- HfZr2NbO8 [P-4m2], +3% biaxial strain in the (110) plane, other dimensions held: PET-OMat-S (machine-learned potential) strain energy 22.34 meV atom⁻¹, avg. in-plane stress (+ = tension) 9.632 GPa
- AlB₇P₈ [#187]: PBE+D3(BJ) ΔE_f 0.1 eV atom⁻¹